Simulation summary

We ran r2SCAN meta-GGA on TlAlCr2O8 (C2/m) and found that its calculated lowest direct energy gap with spin–orbit effects is 2.68 eV. When K2PtO3 (P63/mcm) is calculated with r2SCAN meta-GGA, the calculated lowest direct energy gap with spin–orbit effects is 2.15 eV. When YSbO4 (C2/c) is calculated with r2SCAN meta-GGA, the calculated lowest direct energy gap with spin–orbit effects is 3.18 eV. When TlI3 (R-3m) is calculated with r2SCAN+rVV10, the calculated lowest direct energy gap with spin–orbit effects is 1.35 eV. When Rb3CaPb2Cl9 (P-3m1) is calculated with r2SCAN+rVV10, the calculated lowest direct energy gap with spin–orbit effects is 2.75 eV. We ran r2SCAN meta-GGA on AcBeH5 (R-3c) and found that its calculated lowest direct energy gap with spin–orbit effects is 3.29 eV. When TlVTeO6 (P312) is calculated with r2SCAN meta-GGA, the calculated lowest direct energy gap with spin–orbit effects is 0.49 eV. When LaBi2TaO7 (Imma) is calculated with r2SCAN meta-GGA, the calculated lowest direct energy gap with spin–orbit effects is 1.65 eV. When CsTl(HF2)2 (I422) is calculated with r2SCAN meta-GGA, the calculated lowest direct energy gap with spin–orbit effects is 5.44 eV. We ran r2SCAN+rVV10 on Sr6Bi2PI3 (C2/m) and found that its calculated lowest direct energy gap with spin–orbit effects is 1.29 eV. When CsYBeTe3 (Cmcm) is calculated with r2SCAN+rVV10, the calculated lowest direct energy gap with spin–orbit effects is 1.56 eV. We ran r2SCAN+rVV10 on RbBaAsI6 (P312) and found that its calculated lowest direct energy gap with spin–orbit effects is 2.52 eV. We ran r2SCAN meta-GGA on Ra2CuScO4 (P4/mmm) and found that its calculated lowest direct energy gap with spin–orbit effects is 2.64 eV. When CsTlSiSeS2 (C2/m) is calculated with r2SCAN+rVV10, the calculated lowest direct energy gap with spin–orbit effects is 2.78 eV. We ran r2SCAN meta-GGA on Ba3Pb2MgO6 (P-3m1) and found that its calculated lowest direct energy gap with spin–orbit effects is 2.46 eV. When CsGeSbTe3 (P2_1/m) is calculated with r2SCAN+rVV10, the calculated lowest direct energy gap with spin–orbit effects is 0.89 eV.